bilayer with InOCl on top of arsenene by r²SCAN+rVV10 with HSE06 band edges (remark: this method failed a lab check: barrier for holes) -> valence band step from InOCl to arsenene 2.98 eV
bilayer with WSe2 on top of MoSeTe by r²SCAN+rVV10 with HSE06 band edges (remark: this method failed a lab check: barrier for holes) -> valence band step from WSe2 to MoSeTe 0.212 eV
WSSe on MoSe2 by r²SCAN+rVV10 with HSE06 band edges (remark: this method failed a lab check: barrier for holes) -> valence band step from WSSe to MoSe2 -0.383 eV
bilayer with WSe2 on top of MoSi2N4 by r²SCAN+rVV10 with HSE06 band edges (remark: this method failed a lab check: barrier for holes) -> valence band step from WSe2 to MoSi2N4 -0.770 eV